DFT-r2SCAN run on Hf3Co2Zn3(10-10) surface (P-62m, #189), 11.6 Å thick film finished: mean nearest-neighbour distance = 2.560 angstrom, film thickness (nucleus to nucleus) = 10.23 angstrom, minimum distance between any two atoms = 2.459 angstrom
DFT-r2SCAN run on Cu8Sn(110) surface (I4/mmm, #139), 11.0 Å thick film finished: mean nearest-neighbour distance = 2.512 angstrom, film thickness (nucleus to nucleus) = 9.212 angstrom, minimum distance between any two atoms = 2.474 angstrom
DFT-HSE06 run on marrite (AgPbAsS3), (001) face, 3.6 Å thick film finished: mean nearest-neighbour distance = 2.391 angstrom, film thickness (nucleus to nucleus) = 2.046 angstrom, minimum distance between any two atoms = 2.271 angstrom
DFT-r2SCAN run on YCuS2 (P3m1), (11-20) surface, 5.8 Å film finished: mean nearest-neighbour distance = 2.351 angstrom, film thickness (nucleus to nucleus) = 4.191 angstrom, minimum distance between any two atoms = 2.212 angstrom
DFT-r2SCAN run on Mg5HfAu6(100) surface (C2/m, #12), 13.9 Å thick film finished: mean nearest-neighbour distance = 2.811 angstrom, film thickness (nucleus to nucleus) = 11.73 angstrom, minimum distance between any two atoms = 2.771 angstrom
DFT-r2SCAN run on Cs2TaI6(111) surface (Fm-3m, #225), 6.6 Å thick film finished: mean nearest-neighbour distance = 3.055 angstrom, film thickness (nucleus to nucleus) = 3.256 angstrom, minimum distance between any two atoms = 2.801 angstrom
DFT-r2SCAN run on IrPt (P4/nmm), (100) surface, 8.2 Å film finished: mean nearest-neighbour distance = 2.632 angstrom, film thickness (nucleus to nucleus) = 6.687 angstrom, minimum distance between any two atoms = 2.578 angstrom
DFT-r2SCAN run on CaPdCuZn(11-20) surface (R3m, #160), 6.4 Å thick film finished: mean nearest-neighbour distance = 2.576 angstrom, film thickness (nucleus to nucleus) = 4.269 angstrom, minimum distance between any two atoms = 2.459 angstrom
r²SCAN+D3(BJ) run on CdSn5O6 (Pm, #6), 2D sheet, 1L nanosheet finished: mean nearest-neighbour distance = 2.162 angstrom, vertical height h between the lowest and highest atoms = 2.379 angstrom, lattice parameter a = 4.132 angstrom, b-axis length = 10.64 angstrom
DFT-r2SCAN run on HfCu2Al(10-10) surface (P6_3/mmc, #194), 7.2 Å thick film finished: mean nearest-neighbour distance = 2.494 angstrom, film thickness (nucleus to nucleus) = 5.832 angstrom, minimum distance between any two atoms = 2.406 angstrom
DFT-r2SCAN run on MgNi2As(010) surface (Cmcm, #63), 4.8 Å thick film finished: mean nearest-neighbour distance = 2.369 angstrom, film thickness (nucleus to nucleus) = 3.323 angstrom, minimum distance between any two atoms = 2.264 angstrom
DFT-HSE06 run on SrSeO4(001) surface (I4_1/a, #88), 9.1 Å thick film finished: mean nearest-neighbour distance = 1.798 angstrom, film thickness (nucleus to nucleus) = 7.943 angstrom, minimum distance between any two atoms = 1.635 angstrom
DFT-r2SCAN run on AgGaO2(100) surface (Pna2_1, #33), 13.6 Å thick film finished: mean nearest-neighbour distance = 1.924 angstrom, film thickness (nucleus to nucleus) = 12.52 angstrom, minimum distance between any two atoms = 1.776 angstrom
DFT-PBEsol run on AgCu7, (100)-oriented slab, ≈7 Å thick, Ag → Ti substitution at the outermost Ag sites finished: mean nearest-neighbour distance = 2.482 angstrom, vertical height h between the lowest and highest atoms = 5.564 angstrom, nearest-neighbor distance between a substituted site and the rest of the film = 2.566 angstrom
DFT-HSE06 run on SrGaAlSe4(101) surface (P4/nbm, #125), 12.0 Å thick film finished: mean nearest-neighbour distance = 2.465 angstrom, film thickness (nucleus to nucleus) = 11.49 angstrom, minimum distance between any two atoms = 2.233 angstrom
DFT-r2SCAN run on YScPd2 (P4/mmm), (110) surface, 4.7 Å film finished: mean nearest-neighbour distance = 2.692 angstrom, film thickness (nucleus to nucleus) = 2.592 angstrom, minimum distance between any two atoms = 2.633 angstrom
DFT-r2SCAN run on Ta3Mo5 (I4mm), (100) surface, 6.7 Å film finished: mean nearest-neighbour distance = 2.696 angstrom, film thickness (nucleus to nucleus) = 4.597 angstrom, minimum distance between any two atoms = 2.651 angstrom
DFT-r2SCAN run on BaAg2Zn2(100) surface (I4/mmm, #139), 4.7 Å thick film finished: mean nearest-neighbour distance = 2.709 angstrom, film thickness (nucleus to nucleus) = 2.427 angstrom, minimum distance between any two atoms = 2.513 angstrom
DFT-HSE06 run on LaInPo2(010) surface (Amm2, #38), 8.9 Å thick film finished: mean nearest-neighbour distance = 3.083 angstrom, film thickness (nucleus to nucleus) = 7.449 angstrom, minimum distance between any two atoms = 2.917 angstrom
DFT-r2SCAN run on NbRh2Al3(110) surface (P4/mmm, #123), 8.3 Å thick film finished: mean nearest-neighbour distance = 2.558 angstrom, film thickness (nucleus to nucleus) = 6.440 angstrom, minimum distance between any two atoms = 2.483 angstrom
DFT-r2SCAN run on Zr3C(11-20) surface (R-3m, #166), 6.5 Å thick film finished: mean nearest-neighbour distance = 2.378 angstrom, film thickness (nucleus to nucleus) = 4.867 angstrom, minimum distance between any two atoms = 2.116 angstrom
DFT-r2SCAN run on SrY2S3(11-20) surface (P-3m1, #164), 5.9 Å thick film finished: mean nearest-neighbour distance = 2.732 angstrom, film thickness (nucleus to nucleus) = 4.176 angstrom, minimum distance between any two atoms = 2.595 angstrom
DFT-r2SCAN run on fluorite-type PtAl2 (Fm-3m), (311) surface, 3.6 Å film finished: mean nearest-neighbour distance = 2.404 angstrom, film thickness (nucleus to nucleus) = 2.492 angstrom, minimum distance between any two atoms = 2.387 angstrom
DFT-HSE06 run on TlMnSbI6(11-20) surface (P312, #149), 7.5 Å thick film finished: mean nearest-neighbour distance = 2.809 angstrom, film thickness (nucleus to nucleus) = 6.923 angstrom, minimum distance between any two atoms = 2.657 angstrom
DFT-HSE06 run on Tl2Pb2Se3(110) surface (C2/m, #12), 4.1 Å thick film finished: mean nearest-neighbour distance = 2.824 angstrom, film thickness (nucleus to nucleus) = 2.343 angstrom, minimum distance between any two atoms = 2.763 angstrom
DFT-HSE06 run on SiN2(001) surface (Pa-3, #205), 11.1 Å thick film finished: mean nearest-neighbour distance = 1.588 angstrom, film thickness (nucleus to nucleus) = 9.714 angstrom, minimum distance between any two atoms = 1.448 angstrom
DFT-HSE06 run on Ga3AlSeTe5(010) surface (Cm, #8), 6.2 Å thick film finished: mean nearest-neighbour distance = 2.482 angstrom, film thickness (nucleus to nucleus) = 6.420 angstrom, minimum distance between any two atoms = 2.335 angstrom
DFT-r2SCAN run on Y2ScAu(010) surface (Imm2, #44), 12.7 Å thick film finished: mean nearest-neighbour distance = 2.925 angstrom, film thickness (nucleus to nucleus) = 10.76 angstrom, minimum distance between any two atoms = 2.761 angstrom
DFT-PBEsol run on HgZn2S3, (11-20)-oriented slab, ~8 Å thick, indexed on the ordered crystal's axes, outermost S replaced by Se finished: mean nearest-neighbour distance = 2.317 angstrom, vertical height h between the lowest and highest atoms = 7.057 angstrom, nearest-neighbor distance between a substituted site and the rest of the film = 2.387 angstrom
DFT-r2SCAN run on ScZr2Bi(001) surface (Cmcm, #63), 8.5 Å thick film finished: mean nearest-neighbour distance = 3.005 angstrom, film thickness (nucleus to nucleus) = 6.865 angstrom, minimum distance between any two atoms = 2.981 angstrom
DFT-r2SCAN run on CoCuSn4(101) surface (P4/mmm, #123), 3.6 Å thick film finished: mean nearest-neighbour distance = 2.693 angstrom, film thickness (nucleus to nucleus) = 1.767 angstrom, minimum distance between any two atoms = 2.683 angstrom
DFT-HSE06 run on LiO(11-20) surface (P-6m2, #187), 6.2 Å thick film finished: mean nearest-neighbour distance = 1.689 angstrom, film thickness (nucleus to nucleus) = 4.716 angstrom, minimum distance between any two atoms = 1.472 angstrom